Simulation summary

Si4C (I41/amd), (101) surface, 10.4 Å film by r2SCAN+D3(BJ)-ATM → surface energy γ 1.33 J/m^2
Sc2Te3 (P21/m), (010) surface, 6.1 Å film by HSE06 hybrid DFT → average distance from each atom to its closest neighbor 2.758 Å, vertical distance between the film's topmost and bottommost nuclei 5.062 Å, minimum interatomic distance 2.656 Å
cubic CoIrSiTi (F4̄3m, no. 216), magnesium replacing titanium (Mg_{Ti}), 12.5% Mg doping by PBEsol+DMFT (remark: not the ground state) → maximum long-time d-shell magnetic moment in the paramagnetic phase 1.156 Bohr magnetons, largest instantaneous d-shell moment m_inst 1.621 Bohr magnetons
tetragonal La₂Ni₂Sn (P4/mbm, no. 127) by r2SCAN+rVV10 → N(E) within ~0.2 eV of E_F 0.678 states/eV per atom
SrTlO2Br (P21/m), (010) surface, 6.5 Å film by HSE06 hybrid DFT → calculated minimum direct band gap 3.497 eV
Pt₅Ta, film with its surfaces parallel to the (110) planes, slab thickness ca. 14 Å, Miller indices {311} in the underlying cubic lattice, Ni substitution at the outermost Pt positions by r2SCAN meta-GGA → N(E) within ~0.2 eV of E_F 0.750 states/eV per atom
CuO₄Sn₃, 2D sheet by DFT (PBEsol) (remark: doubtful) → work function 4.65 eV
Ca2MgRh3, (10-10) film, about 10 Å thick (on the ordered crystal's own axes), with Ba for the outermost Ca by r2SCAN meta-GGA → work function 2.05 eV
tetragonal AlPt₃ (P4/mbm, no. 127) by HSE06 hybrid DFT → calculated electronic band gap 0.00 eV
rhombohedral Rh₄ScZnZr₂ (R3̄m, no. 166), (112̄0) surface, film 11.2 angstroms in thickness by BEEF-vdW → N(E) within ~0.2 eV of E_F 0.613 states/eV per atom
Hf8Ti4OsRu3 (I4/mmm) by SevenNet-l3i5 (machine-learned potential) → enthalpy of formation -0.39 eV per atom
hexagonal Ag₆SbSn (P6̄m2, no. 187) by r2SCAN meta-GGA → ρ_calc 9.622 g/cm³, average distance from Sn to its 12 nearest neighbors 3.013 Å, average distance from Sb to its 12 nearest neighbors 3.024 Å